Calculated properties

Calculations on the (100) surface of LaLuO3 (Pnma) (ending in 2 O over LaO, from the bulk band edges) with DFT-HSE06 yield a valence band maximum below the vacuum level of 6.44 eV. With DFT-HSE06, we obtain for the (110) surface of In2V2O7 (Cm) (ending in O over V, from the bulk band edges) a valence band maximum below the vacuum level of 6.21 eV. Calculations on the (001) face of tetragonal BeZnSn$_2$As$_4$ (I-4) (outermost layer half a plane of As, subsurface ZnSn, from the bulk band edges) with DFT-HSE06 yield a valence band maximum below the vacuum level of 5.24 eV. With r²SCAN+rVV10, we obtain for the (110) surface of Ag2Sn3Se4 (C2/m) (ending in Sn over AgSe, from the bulk band edges) a valence band maximum below the vacuum level of 4.65 eV. With DFT-r2SCAN, we obtain for the (01-12) face of rhombohedral V$_2$Fe$_3$Ge$_2$ (R3m) (outermost layer half a plane of Fe, subsurface 2 Ge, from the bulk band edges) a valence band maximum below the vacuum level of 4.94 eV. Calculations on the (100) surface of Mg6MnO8 (Fm-3m) (ending in O over Mg4O2, from the bulk band edges) with DFT-HSE06 yield a valence band maximum below the vacuum level of 6.57 eV. With DFT-r2SCAN, we obtain for the (11-1) face of monoclinic Ba$_2$SrMoO$_6$ (C2/m) (outermost layer O, subsurface 2 Ba, from the bulk band edges) a valence band maximum below the vacuum level of 4.29 eV. With DFT-r2SCAN, we obtain for the (001) face of orthorhombic CsHSi$_2$O$_5$ (Pnma) (outermost layer half a plane of H, subsurface Cs, from the bulk band edges) a valence band maximum below the vacuum level of 5.85 eV.